DFT results

According to transition-state theory on r2SCAN+rVV10, the reaction O-[C3H9Si]* + MoCp2H2 → O-MoH(C5H5)2* + [C3H9Si]H (MoCp2H2 = bis(cyclopentadienyl)dihydridomolybdenum) at a full inhibitor layer of (dimethylamino)trimethylsilane (bound by SiMe3(NMe2) + H* → SiC3H9* + C2H7N; 2.8 per nm²), less one molecule per cell, on a-SiO2 (4.1 OH/nm²) (surface cell area 1.45 nm², p = 10 Pa) (remark: not checked against measurements; from a constrained structure, not a true saddle; one patch of a glass that a learned potential made; the slab has a lower form; with estimated vibrations) has a log10 of the site-normalized net reaction rate in s⁻¹ at 150 °C, with competing channels neglected of -30.9, a log10 of the site-normalized net reaction rate in s⁻¹ at 250 °C, with competing channels neglected of -25.1 and a log10 of the site-normalized net reaction rate in s⁻¹ at 350 °C, with competing channels neglected of -21.1.